GGA-PBEsol gives the (001) surface of NaAlSe2 (C2/m) (11.3 Å film) a VBM depth below vacuum of 6.24 eV.

LDA+U gives the (11-20) surface of LiNbO3-type LiUO3 (10.8 Å thick film) a VBM depth below vacuum of 6.33 eV.

HSE06 hybrid DFT gives the neutral v(Se) defect (site 2 of 2) in a sheet of Hf2S3Se (supercell of 36 atoms) a VBM depth below vacuum of 4.73 eV.

r2SCAN+D4 gives the (11-20) surface of In3GaAs4 (P3m1) (4.2 Å film) a VBM depth below vacuum of 5.61 eV.

HSE12 gives the (010) surface of MgPb2SnSe4 (C2/m) (10.4 Å film) a VBM depth below vacuum of 4.77 eV.

r2SCAN meta-GGA predicts that the (010) surface of Hg2ZnSeTe2 (Cm) (6.6 Å film) has a VBM depth below vacuum of 5.39 eV.

HSE06+D3(BJ) gives a sheet of ZrSn4S2Se8 (Cm) (2 layers) a VBM depth below vacuum of 6.44 eV.

rev-vdW-DF2 predicts that the (110) surface of SrScCuSeTe2 (Cmcm, #63) (4.0 Å thick film) has a VBM depth below vacuum of 4.82 eV.

HISS predicts that the (010) surface of Pb2SnS3 (Pmmn) (6.2 Å film) has a VBM depth below vacuum of 4.43 eV.

DFT-LDA gives a sheet of PbSnS2 (P21/c) (3 layers) a VBM depth below vacuum of 4.76 eV.

DFT-LDA predicts that the (100) surface of Cs2AgAuCl6 (I4/mmm) (7.2 Å film) has a VBM depth below vacuum of 6.59 eV.

MS-PBEl predicts that a sheet of ZrSnSe4 (Cmc21) (2 layers) has a VBM depth below vacuum of 4.85 eV.

BLYP gives the (001) surface of AuBiAs (P213) (6.6 Å film) a VBM depth below vacuum of 4.32 eV.

r2SCAN+D3(BJ) gives the (100) surface of MgCdZn2O4 (I-4m2) (4.4 Å film) a VBM depth below vacuum of 4.76 eV.

HSE06 hybrid DFT predicts that the (100) surface of BeHgS2 (Pmn21, #31) (3.7 Å thick film) has a VBM depth below vacuum of 6.94 eV.

r2SCAN meta-GGA gives the (10-10) surface of ZrGe2O6 (P-31m, #162) (12.7 Å thick film) a VBM depth below vacuum of 7.45 eV.

DFT-LDA predicts that an isolated sheet of MgSnGe2O6 (R3, #146) (1 layer thick) (remark: doubtful) has a VBM depth below vacuum of 6.17 eV.

HSE06 hybrid DFT gives the (11-20) surface of Ca4MgTe5 (R-3m) (4.4 Å film) a VBM depth below vacuum of 5.30 eV.

HSEsol predicts that an isolated sheet of SnPtO4 has a VBM depth below vacuum of 8.62 eV.

rVV10 predicts that an isolated sheet of SbTeCl (P3m1, #156) (1 layer thick) (remark: doubtful) has a VBM depth below vacuum of 6.94 eV.

HSE06 hybrid DFT predicts that the (001) surface of Pb4S3Se (P21/m, #11) (11.9 Å thick film) has a VBM depth below vacuum of 4.78 eV.

HSE06 hybrid DFT predicts that the (11-20) surface of InAl3PAs3 (R3m, #160) (4.1 Å thick film) has a VBM depth below vacuum of 6.09 eV.

HISS predicts that the (100) surface of HfSi2C3 (Imm2, #44) (8.0 Å thick film) has a VBM depth below vacuum of 4.95 eV.

DFT-LDA gives an isolated sheet of Bi2Te3 a VBM depth below vacuum of 5.44 eV.

HLE17 predicts that the (001) surface of Hf2TiO6 (P42/mnm, #136) (4.7 Å thick film) has a VBM depth below vacuum of 5.65 eV.

HSE06 hybrid DFT predicts that the (010) surface of Cs2PbZn2S4 (C2/m, #12) (6.1 Å thick film) has a VBM depth below vacuum of 3.53 eV.

HSE06 hybrid DFT predicts that the (001) surface of BaAsF (Cmcm, #63) (6.5 Å thick film) (remark: doubtful: this k-mesh is coarse for a metal) has a VBM depth below vacuum of 3.36 eV.

SCAN+rVV10 gives the (10-11) surface of Sc2Te3 (R-3c, #167) (8.9 Å thick film) a VBM depth below vacuum of 5.56 eV.

HSE06 hybrid DFT gives the (110) surface of HgGeSb2 (I-42d, #122) (11.2 Å thick film) a VBM depth below vacuum of 4.75 eV.

GAM predicts that the neutral v(C) defect (site 1 of 2) in a sheet of ZnB2C8N8 (supercell of 19 atoms) (remark: doubtful) has a VBM depth below vacuum of 8.86 eV.

HSE06 hybrid DFT predicts that the (010) surface of Sc2S2Te (Immm, #71) (10.1 Å thick film) has a VBM depth below vacuum of 5.98 eV.

r2SCAN meta-GGA gives a (010) film of SrNiF4 (about 7 Å thick (on the ordered crystal's own axes), with Cl for the outermost F) a VBM depth below vacuum of 7.35 eV.